Simulation summary

According to r2SCAN, CeAu4Cd2 [No. 139] has a logarithmic volume derivative of the magnetic moment of 0.38 and a bulk modulus under hydrostatic loading of 103 GPa. At the r2SCAN level, LiAg3Ir2O6 [No. 12] shows a shear modulus μ of 24.7 GPa, a Young's modulus E of 69.0 GPa, a Poisson coefficient of 0.39, a mass per unit volume of 8.87 g/cm3, a bulk modulus under hydrostatic loading of 98.4 GPa and a universal elastic anisotropy (AU) of 2.6. According to r2SCAN+U+rVV10, KFe2I8 [C2/m] has a ⟨q_Bader⟩(K) of 0.84 e, a ⟨q_Bader⟩(Fe) of 1.11 e and a ⟨q_Bader⟩(I) of -0.38 e. At the r2SCAN level, Pd3Au2Bi2 [No. 12] shows an imaginary part of the interband dielectric function at 3 eV of 15 and an imaginary part of the interband dielectric function at 5 eV of 7.1.